First-principles data

| compound | symmetry | system | functional | result | measured |
|---|---|---|---|---|---|
| (110) B2 AuMg surface | - | 4.7 Å thick | EAM (force field) | γ_surf 0.41 J/m^2 | - |
| B2 CoFe | Pm-3m | - | optB88-vdW | magnetization M 2.22 μB/atom | saturation moment per atom = 2.35 μB (CuZn type, 0 K, ordered state) |